[r²SCAN+rVV10] adsorbate-free Ir(111), surface Ir atom (bonded to 9 Ir, and to 2 Si of the adsorbate; 0.1 Å above the adsorbate-free surface's top heavy atom) beside reacted Si2H6 (split into H2Si2 (on Ir) and 4 × H (on Ir)), coverage 0.98 per nm² (remark: other products may be lower): shortest Ir–Ir bond = 2.69 Å, longest Ir-Ir bond distance = 2.89 Å, d_min(Ir_surf–Si_ads) = 2.32 Å, d_max(Ir–Si) to the adsorbate = 2.34 Å